DFT results

- missing In atom with 2 H atoms added, near the boundary of amorphous HfO2 on amorphous In2O3, 3.0 Å from interface 1 on the amorphous In2O3 side: HISS (remark: one site in one model; shallow levels aren't counted; includes a wider rearrangement of the stack) most stable defect charge state with the Fermi energy at the amorphous In2O3 valence-band edge 5 e, stable charge q with the Fermi energy at the amorphous In2O3 conduction-band edge -1 e
- aqueous cleavage of the Si-O bond of Si-OH at a corner of the cube Si8O12, whose other corners bear H (a cluster model of SiO2) by HF2⁻, 1 M etchant, 3 more waters treated explicitly, associative channel: LC-ωPBE-D3(BJ)/SMD//B3LYP-D4 (remark: this method missed its lab check) ΔG of the reactant complex vs. separated reactants (25 °C) 26.0 kJ/mol, ΔG_TS1 relative to the sum of the isolated reactants (Si–F bond making, T = 25 °C) 59.0 kJ/mol, Gibbs free energy of the first intermediate (adduct) relative to the separated reactants at 25 °C 41.4 kJ/mol, G_rel of the 2nd TS (2 H transfers, T = 25 °C, zero at isolated reactants) 60.2 kJ/mol, G(INT2, adduct) − G(separated reactants) at 25 °C 49.4 kJ/mol, Gibbs free energy of TS3 (Si-O bond cleavage) relative to the separated reactants at 25 °C 62.3 kJ/mol
- Ru(dmbd)(CO)3 adsorbed on Al/Ru-terminated RuAl(110), dmbd: 2,3-dimethylbutadiene: RPBE//rev-vdW-DF2 (remark: the same calculation in rev-vdW-DF2 missed its lab check; some starts fell apart, so it may be short-lived) binding energy to the surface (negative if bound) -0.41 eV, ΔE_f [Ru(s), CH4(g), H2O(g), H2(g) reference] 11.78 eV
- interstitial F in the Mo(100) subsurface, 1.3 F nm⁻², minimum-energy subsurface site no deeper than 2.15 Å: BEEF-vdW on rescaled rev-vdW-DF2 geometries (remark: the same calculation in rev-vdW-DF2 missed its lab check on pure metals) energy change on inserting one F atom into the solid from gaseous HF with evolution of ½ H2 gas (negative if energy is released) 3.78 eV, energy relative to the F adatom 5.44 eV